α-cristobalite SiO2(101) with a single-silanol density of 4.9 nm⁻², band of the O-H stretch of weakly hydrogen-bonded OH bonded to Si (one mode per cell) at the reacting site before the step Ta-O-H* + HfCl4 → Ta-O-HfCl3* + HCl (earlier: TaCl5 binds at O-H and loses Cl as HCl, then H2O replaces the grafted group's Cl with OH, releasing HCl (four times)), 1.6 nm² cell; r2SCAN+rVV10 (remark: such values missed their lab check in r2SCAN+rVV10; rough for a hydrogen-bonded group); anharmonic vibrational frequency in the Morse approximation: 3483 cm⁻¹
a 6-layer stack of WSe2 in AbA BcB CaC AbA CaC BcB stacking, sites lettered from the bottom, anions in capitals; rev-vdW-DF2 with spin-orbit coupling (remark: not checked against measurements); ⟨φ⟩_2 − ⟨φ⟩_1 (layer averages of the electrostatic potential at the atoms, numbered from the lowest layer): -42.5 mV; ⟨φ⟩_3 − ⟨φ⟩_2 (layer averages of the electrostatic potential at the atoms, numbered from the lowest layer): -53.1 mV; ⟨φ⟩_4 − ⟨φ⟩_3 (layer averages of the electrostatic potential at the atoms, numbered from the lowest layer): -50.8 mV; ⟨φ⟩_5 − ⟨φ⟩_4 (layer averages of the electrostatic potential at the atoms, numbered from the lowest layer): 50.9 mV; ⟨φ⟩_6 − ⟨φ⟩_5 (layer averages of the electrostatic potential at the atoms, numbered from the lowest layer): 42.6 mV
the aqueous cleavage of the Si-N bond of Si(NHSiH3)F2-NHSiH3 (a cluster model of silicon nitride) by two HF, 3 further explicit waters, etchant at 1 mol/L, its parts already together, associative path; PBE0-D3(BJ)/SMD//B3LYP-D4 (remark: this method missed its lab check; in ωB97M-V/SMD it lies below a neighboring minimum, so is no barrier from that side); relative free energy of the second transition structure (H transfer) at 25 °C, with the sum of the isolated reactants set to zero: 14.9 kJ/mol; ΔG(separated reactants → H-transfer TS3) at 25 °C: 12.6 kJ/mol; G(TS4) − G(separated reactants) for Si–O bond formation at 25 °C: 26.4 kJ/mol
the reactant complex of the gas-phase protolysis Ni(EtCp)2 + N2H4 → Ni(NH2NH)(EtCp) + EtCpH, triplet; EtCpH: 1-ethylcyclopentadiene; ωB97X-D3(BJ); H–C distance (bond formed in the reaction): 2.68 angstrom; Mayer bond index of the H-C bond that the reaction creates: 0.00